Simulation summary

According to evGW0@PBEsol, HfSn2PtS8 (space group P3m1) (+2.4% biaxial strain in the (0001) plane) has an onset of the high-absorption region (α ≥ 10/μm) of 2.418 eV, a reflectance at 589 nm of 31.60 %, a refractive index at 589 nm of 3.549, a k (589 nm) of 0.247, a refractive index at 193 nm of 2.480 and a k (193 nm) of 1.844.
At the DFT-r2SCAN level, Ba2 O5 Sc2 (space group Pbam, No. 55) (at 6 GPa) shows an onset of the high-absorption region (α ≥ 10/μm) of 4.822 eV, a reflectance at 589 nm of 12.92 %, a refractive index at 589 nm of 2.122, a k (589 nm) of 0.000, a refractive index at 193 nm of 2.581 and a k (193 nm) of 1.121.
According to r²SCAN0, Be1 Ge1 Na2 Sb2 (space group P3m1, No. 156) has an onset of the high-absorption region (α ≥ 10/μm) of 2.432 eV, a reflectance at 589 nm of 31.90 %, a refractive index at 589 nm of 3.595, a k (589 nm) of 0.009, a refractive index at 193 nm of 1.559 and a k (193 nm) of 2.674.
At the DFT-r2SCAN level, ST12 germanium (+3% biaxial strain in the (100) plane, other dimensions held) shows an onset of the high-absorption region (α ≥ 10/μm) of 1.249 eV, a reflectance at 589 nm of 58.92 %, a refractive index at 589 nm of 5.698, a k (589 nm) of 3.259, a refractive index at 193 nm of 0.887 and a k (193 nm) of 2.422. Experimentally, unstrained Ge (Fd-3m) has a refractive index of 4 (rounded).
At the r²SCAN+D4 level, Ag1 B1 C4 P4 (space group P-43m, No. 215) shows an onset of the high-absorption region (α ≥ 10/μm) of 3.357 eV, a reflectance at 589 nm of 15.29 %, a refractive index at 589 nm of 2.284, a k (589 nm) of 0.000, a refractive index at 193 nm of 0.962 and a k (193 nm) of 0.438.
According to DFT-PBEsol, Ba3V2O8 (space group R-3m) (-0.5% uniaxial strain along [1-100]) has an onset of the high-absorption region (α ≥ 10/μm) of 3.954 eV, a reflectance at 589 nm of 15.10 %, a refractive index at 589 nm of 2.271, a k (589 nm) of 0.000, a refractive index at 193 nm of 2.485 and a k (193 nm) of 1.100.
According to DFT-HSE06, Al1 Ba1 In1 Po4 (space group P4222, No. 93) has an onset of the high-absorption region (α ≥ 10/μm) of 2.220 eV, a reflectance at 589 nm of 34.78 %, a refractive index at 589 nm of 3.863, a k (589 nm) of 0.207, a refractive index at 193 nm of 1.326 and a k (193 nm) of 2.087.
At the DFT-HSE06 level, Li9 N1 S3 (space group Pm-3m, No. 221) shows an onset of the high-absorption region (α ≥ 10/μm) of 5.121 eV, a reflectance at 589 nm of 12.23 %, a refractive index at 589 nm of 2.075, a k (589 nm) of 0.000, a refractive index at 193 nm of 3.116 and a k (193 nm) of 0.903.
According to SCAN, GeSe2 (germanium diselenide) (space group P41212, No. 92) has an onset of the high-absorption region (α ≥ 10/μm) of 2.106 eV, a reflectance at 589 nm of 34.88 %, a refractive index at 589 nm of 3.826, a k (589 nm) of 0.461, a refractive index at 193 nm of 1.949 and a k (193 nm) of 1.834. Experimentally, GeSe2 (phase not stated) has a refractive index of 3.32 (at 589 nm, greatest principal value).
At the r²SCAN+D3(BJ) level, In1 Si1 Te3 (space group P-31m, No. 162) (+4.5% shear strain between [11-20] and [1-100]) shows an onset of the high-absorption region (α ≥ 10/μm) of 1.587 eV, a reflectance at 589 nm of 37.74 %, a refractive index at 589 nm of 3.954, a k (589 nm) of 0.928, a refractive index at 193 nm of 1.368 and a k (193 nm) of 2.598.
According to MGGAC, Ca1 Cl6 Cs1 Sb1 (space group P312, No. 149) (-0.5% biaxial strain in the (0001) plane) has an onset of the high-absorption region (α ≥ 10/μm) of 4.193 eV, a reflectance at 589 nm of 7.715 %, a refractive index at 589 nm of 1.769, a k (589 nm) of 0.000, a refractive index at 193 nm of 2.116 and a k (193 nm) of 0.644.
At the DFT-r2SCAN level, As1 Fe1 O6 Sr2 (space group I4/m, No. 87) (spins ferromagnetic) shows an onset of the high-absorption region (α ≥ 10/μm) of 2.260 eV, a reflectance at 589 nm of 22.32 %, a refractive index at 589 nm of 2.766, a k (589 nm) of 0.244, a refractive index at 193 nm of 1.725 and a k (193 nm) of 0.393.
According to DFT-HSE06, O12 Tl6 W1 (space group R-3, No. 148) (+6.75% shear strain between [11-20] and [0001]) has an onset of the high-absorption region (α ≥ 10/μm) of 2.958 eV, a reflectance at 589 nm of 21.69 %, a refractive index at 589 nm of 2.735, a k (589 nm) of 0.140, a refractive index at 193 nm of 1.719 and a k (193 nm) of 1.329.
At the DFT-PBEsol level, KSbN2 (space group Fd-3m) shows an onset of the high-absorption region (α ≥ 10/μm) of 1.839 eV, a reflectance at 589 nm of 24.12 %, a refractive index at 589 nm of 2.675, a k (589 nm) of 0.772, a refractive index at 193 nm of 1.840 and a k (193 nm) of 0.895.
According to DFT-r2SCAN, AgBC4N4 (space group P-43m) (+0.8% biaxial strain in the (001) plane) has an onset of the high-absorption region (α ≥ 10/μm) of 4.574 eV, a reflectance at 589 nm of 6.568 %, a refractive index at 589 nm of 1.689, a k (589 nm) of 0.000, a refractive index at 193 nm of 1.598 and a k (193 nm) of 0.006.
According to DFT-PBEsol, LiBa4Bi3O12 (space group Im-3m) (on the lattice of LiBa4Ta3O12) has an onset of the high-absorption region (α ≥ 10/μm) of 2.780 eV, a reflectance at 589 nm of 18.27 %, a refractive index at 589 nm of 2.464, a k (589 nm) of 0.244, a refractive index at 193 nm of 2.546 and a k (193 nm) of 0.863.
According to rev-vdW-DF2, HfOI2 (space group R3m) has an onset of the high-absorption region (α ≥ 10/μm) of 2.570 eV, a reflectance at 589 nm of 28.28 %, a refractive index at 589 nm of 3.266, a k (589 nm) of 0.133, a refractive index at 193 nm of 1.840 and a k (193 nm) of 1.641.
According to mBJ, Cd3 S4 Zn1 (space group Pm, No. 6) has an onset of the high-absorption region (α ≥ 10/μm) of 4.234 eV, a reflectance at 589 nm of 14.01 %, a refractive index at 589 nm of 2.196, a k (589 nm) of 0.000, a refractive index at 193 nm of 2.322 and a k (193 nm) of 1.243.
At the DFT-r2SCAN level, Cd1 Ge1 O4 Zn1 (space group P2/m, No. 10) shows an onset of the high-absorption region (α ≥ 10/μm) of 3.499 eV, a reflectance at 589 nm of 14.07 %, a refractive index at 589 nm of 2.201, a k (589 nm) of 0.020, a refractive index at 193 nm of 2.234 and a k (193 nm) of 0.553.
According to DFT-PBEsol, Sc2MnTeO8 (space group Cmmm) (spins ferromagnetic) has an onset of the high-absorption region (α ≥ 10/μm) of 2.469 eV, a refractive index at 589 nm of 2.848, a k (589 nm) of 0.232 and a refractive index at 193 nm of 1.828.
At the DD-RSH-CAM level, Bi2 Ca2 Cs1 K1 (space group P4mm, No. 99) shows an onset of the high-absorption region (α ≥ 10/μm) of 2.469 eV, a reflectance at 589 nm of 26.13 %, a refractive index at 589 nm of 3.077, a k (589 nm) of 0.198, a refractive index at 193 nm of 1.050 and a k (193 nm) of 1.241.
According to QSGW, In2 O6 Pb1 Zr1 (space group R3, No. 146) (on the lattice of Sc2PbZrO6) has an onset of the high-absorption region (α ≥ 10/μm) of 5.128 eV, a reflectance at 589 nm of 12.52 %, a refractive index at 589 nm of 2.095, a k (589 nm) of 0.000, a refractive index at 193 nm of 2.500 and a k (193 nm) of 0.541.
According to HSE06+D3(BJ), Cl2 O1 Se1 (space group P21/m, No. 11) (at 0.5 GPa) has an onset of the high-absorption region (α ≥ 10/μm) of 4.474 eV, a reflectance at 589 nm of 11.86 %, a refractive index at 589 nm of 2.050, a k (589 nm) of 0.000, a refractive index at 193 nm of 1.501 and a k (193 nm) of 1.125.
At the SCAN0 level, Fr4CuBr3 (space group Cmmm) shows an onset of the high-absorption region (α ≥ 10/μm) of 3.779 eV, a reflectance at 589 nm of 7.736 %, a refractive index at 589 nm of 1.771, a k (589 nm) of 0.000, a refractive index at 193 nm of 1.649 and a k (193 nm) of 0.348.
According to DFT-HSE06, Ca2 H2 O3 (space group P-3m1, No. 164) (+0.8% uniaxial strain along [11-20]) has an onset of the high-absorption region (α ≥ 10/μm) of 6.677 eV, a reflectance at 589 nm of 6.247 %, a refractive index at 589 nm of 1.666, a k (589 nm) of 0.000, a refractive index at 193 nm of 2.023 and a k (193 nm) of 0.094.
According to DFT-HSE06, Ge2 O4 Pt1 (space group P21/c, No. 14) has an onset of the high-absorption region (α ≥ 10/μm) of 2.883 eV, a reflectance at 589 nm of 22.06 %, a refractive index at 589 nm of 2.753, a k (589 nm) of 0.208, a refractive index at 193 nm of 2.482 and a k (193 nm) of 1.062.
According to DFT-HSE06, CuAu-ordered copper indium sulfide (-0.5% uniaxial strain along [110]) has an onset of the high-absorption region (α ≥ 10/μm) of 2.898 eV, a reflectance at 589 nm of 19.98 %, a refractive index at 589 nm of 2.605, a k (589 nm) of 0.164, a refractive index at 193 nm of 2.423 and a k (193 nm) of 1.409. In experiments on unstrained CuInS2 (chalcopyrite, I-42d), the refractive index is 2.6.
At the DFT-r2SCAN level, Hf1 O8 Si2 Zr1 (space group P-42m, No. 111) shows an onset of the high-absorption region (α ≥ 10/μm) of 5.588 eV, a reflectance at 589 nm of 13.07 %, a refractive index at 589 nm of 2.133, a k (589 nm) of 0.000, a refractive index at 193 nm of 2.701 and a k (193 nm) of 0.528.
At the DFT-HSE06 level, Ag1 Cl1 H2 O1 (space group Pmma, No. 51) shows an onset of the high-absorption region (α ≥ 10/μm) of 5.212 eV, a reflectance at 589 nm of 7.987 %, a refractive index at 589 nm of 1.788, a k (589 nm) of 0.000, a refractive index at 193 nm of 1.934 and a k (193 nm) of 0.481.
According to DFT-HSE06, anticotunnite lithium oxide has an onset of the high-absorption region (α ≥ 10/μm) of 7.843 eV, a reflectance at 589 nm of 5.928 %, a refractive index at 589 nm of 1.644, a k (589 nm) of 0.000, a refractive index at 193 nm of 1.873 and a k (193 nm) of 0.000. In experiments on Li2O (antifluorite (C1), Fm-3m), the refractive index is 1.644 (at 589 nm).
At the DFT-HSE06 level, Al4 As4 In1 Sb1 (space group I-4m2, No. 119) (at 2 GPa) shows an onset of the high-absorption region (α ≥ 10/μm) of 2.931 eV, a reflectance at 589 nm of 28.97 %, a refractive index at 589 nm of 3.330, a k (589 nm) of 0.060, a refractive index at 193 nm of 1.647 and a k (193 nm) of 2.814.
According to DFT-PBEsol, Al1 Ga1 S1 Se1 Te1 (space group P1, No. 1) (-1.5% biaxial strain in the (100) plane, other dimensions held) has an onset of the high-absorption region (α ≥ 10/μm) of 2.411 eV, a reflectance at 589 nm of 30.97 %, a refractive index at 589 nm of 3.505, a k (589 nm) of 0.124, a refractive index at 193 nm of 1.650 and a k (193 nm) of 2.368.